1. Pd2Si (palladium silicide) in P-62m, hexagonal, solute Ge atoms, rich limits set by the pure elements or spontaneous vacancies, ignoring other compounds: optB86b-vdW on r²SCAN geometries (remark: not checked against measurements) Pd-rich equilibrium activation enthalpy of interstitial diffusion, with its most stable site as the zero of energy 5.09 eV, Si-rich equilibrium activation enthalpy of interstitial diffusion, with its most stable site as the zero of energy 3.08 eV